DFT results

[MS-PBEl] C15 TaCo2 (Fd-3m), Ir substituting for Co, 1 in 16: density of states N(E) averaged over approximately EF ± 0.4 eV = 1.056 states/eV per atom, degree of spin polarisation around EF = 5.10 %, total spin moment per cell = 21.69 μ_B, maximum site-projected spin moment = 1.372 μ_B
[DFT (r2SCAN)] ordered Ba0.5Ca0.5AuIn (No. 12): density of states N(E) averaged over approximately EF ± 0.4 eV = 0.615 states/eV per atom
[DFT (r2SCAN)] Ge2SiC (No. 6), neutral C vacancy (site 1 of 3), 24-atom cell: density of states N(E) averaged over approximately EF ± 0.4 eV = 0.143 states/eV per atom
[optB86b-vdW] ordered Hf0.5Ti0.5SeTe (No. 164), neutral antisite Se on the Te sublattice, 54-atom cell: density of states N(E) averaged over approximately EF ± 0.4 eV = 0.496 states/eV per atom
[DFT (r2SCAN)] Sr8Sb5Te (No. 82), neutral Sr vacancy (site 2 of 2), 28-atom cell: density of states N(E) averaged over approximately EF ± 0.4 eV = 0.645 states/eV per atom
[SG4] MgScNiCu (F-43m), Zr substituting for Sc, 1 in 8: density of states N(E) averaged over approximately EF ± 0.4 eV = 0.666 states/eV per atom
[hybrid DFT (HSE06)] Ti4CN3 (P2/c): density of states N(E) averaged over approximately EF ± 0.4 eV = 0.266 states/eV per atom
[optB88-vdW] Hf3Te2 (No. 139), substitutional Sc impurity at the Hf site (10-fold site), 1 in 15: density of states N(E) averaged over approximately EF ± 0.4 eV = 0.650 states/eV per atom